DFT results

Task: estimate the r2SCAN + one-dimensional multiphonon theory with HSE06 coupling result for Al-site Au ($\mathrm{Au_{Al}}$) in corundum (Al$_{2}$O$_{3}$) (net spin 1 μB at charge -1 and 0 μB at charge -2) (remark: the carrier changes its orbital on the way; such values missed their lab check badly, and real capture can be far faster).
Answer: electron capture cross-section σ$_{n}$ at room temperature via direct multiphonon emission, defect charge q = -1 before capture 3.7e-23 cm²